compound & case & functional & remark & result \\
\hline
TiN(001)–amorphous ZrO2–TiN(001) junction with O added at an areal density of 5.2 nm⁻² & Ti atom (bonded to 3 O at 1.92 to 2.08 Å and 4 N at 2.24 to 2.37 Å; bonded to the added O; 0.6 Å outside the electrode's outer plane) at interstitial O (1.7 Å into the amorphous ZrO2 from the electrode's outer plane) in a stack & PBEsol ΔSCF on r²SCAN geometries & atoms' shifts narrowly missed their lab check; one small model of the interface; includes a wider rearrangement of the stack; atoms move off their sites & defect-induced shift in the Ti 2p binding energy of the same atom 0.25 eV; Ti 2p ΔBE, initial-state part (with defect minus without, same atom) 0.30 eV; final-state component of the Ti 2p CLS vs. the same atom in the defect-free cell -0.05 eV \\
anatase (O2Ti) & scandium atom occupying a titanium lattice site, charge -1, atom: Ti with 6 O at 1.91 to 2.01 Å, 3.1 Å from the defect & r²SCAN ΔSCF & such values missed their lab check, which had only other elements & Ti 2p binding energy shift with respect to the pristine bulk -0.14 eV; initial-state Ti 2p binding-energy shift with respect to the pristine crystal -0.19 eV; final-state term of the Ti 2p CLS (referenced to the defect-free bulk) 0.05 eV \\